Computed values

r²SCAN predicts that Ge_{Pt} in platinum dialuminide (PtAl2) (Fm-3m) (remark: not checked against measurements) has a dissolution energy of Ge with elemental bulk Ge and Pt as reference states of 2.06 eV.

optB86b-vdW on r2SCAN geometries gives Ge on Nb's site in Nb4N3 (I4/mmm) (the lowest of the inequivalent sites) (remark: not checked against measurements) a dissolution energy of Ge with elemental bulk Ge and Nb as reference states of 3.01 eV.

PBEsol on r2SCAN geometries gives an excess Mg atom in BPSG with B:P:Si = 3:2:14 (charge 0 e, most stable site in each amorphous cell, cell-averaged) (remark: not checked against measurements; the glass is a bond-switching model) a solution energy relative to bulk Mg of -1.66 eV and a solution energy (atomic Mg reference) of -3.37 eV.

PBEsol on rescaled r2SCAN geometries gives Cl_{i} in molybdenum mononitride (MoN) (Pnma) (ground-state site, Cl source gas: Cl2) (remark: not checked against measurements; the defect's cell may have distorted, which slightly raises its energy; the small cell strains the interstitial, raising its energy) a solution energy E_sol excluding zero-point energy of 5.85 eV and a heat of solution with the ZPE correction calculated in r2SCAN of 5.90 eV.

optB86b-vdW on r2SCAN geometries predicts that interstitial Be in TiC (Fm-3m) (remark: not checked against measurements) has a solution energy of Be relative to bulk Be of 2.34 eV.

RPBE on r2SCAN geometries gives Rh_{i} in elemental tantalum (Ta) (P4_2/mnm) (remark: not checked against measurements) a solution energy of Rh relative to bulk Rh of 1.68 eV.

optB86b-vdW on r2SCAN geometries predicts that Ga_{i} in titanium aluminum nitride Ti2AlN (P6_3/mmc) (remark: not checked against measurements) has a solution energy of Ga relative to bulk Ga of 1.63 eV.

optB86b-vdW on r2SCAN geometries gives Be_{Ta} in tantalum disilicide (TaSi2) (P6_222) (remark: not checked against measurements) a dissolution energy of Be with elemental bulk Be and Ta as reference states of 3.33 eV.

r²SCAN gives an extra Be atom in amorphous W39Si23N38 (relaxed from the largest voids, mean over sites) (remark: not checked against measurements; a learned potential made the glass; the glass settled further at some sites) a solution energy relative to bulk Be of -0.77 eV.

r²SCAN gives In on Co's site in CoSi2 (Fm-3m) (rich limits set by the pure elements or spontaneous vacancies, ignoring other compounds) (remark: not checked against measurements) a solution energy of In under Co-rich conditions, relative to bulk In of 3.97 eV and a solution energy of In under Si-rich conditions, relative to bulk In of 2.74 eV.

RPBE on r2SCAN geometries gives Cr_{Si} in titanium disilicide (TiSi2) (Fddd) (remark: not checked against measurements) a dissolution energy of Cr with elemental bulk Cr and Si as reference states of 1.73 eV.

r2SCAN on rescaled RPBE geometries predicts that interstitial Ar in Co (Fm-3m) (ferromagnetic, most stable site, Ar taken from Ar gas) (remark: not checked against measurements; the small cell strains the interstitial, raising its energy; this functional tends to overestimate metals' moments) has a solution energy E_sol excluding zero-point energy of 11.42 eV and an E_sol incl. RPBE ZPE of 11.48 eV.